First-principles data

[HSE] monoclinic ZrO₂ (space group P2₁/c, No. 14), point defect Bi_Zr, charge 0, spin 1/2, about C1 symmetry, nucleus: Zr with 7 O at 2.05 to 2.28 Å, 3.95 Å from the atom with the most spin (remark: this charge is never the stable one; the isotropic part is numerically unsure by about 3 MHz; the isotropic part lacks core polarization): ⁹¹Zr Fermi contact term A_iso = -4.19 MHz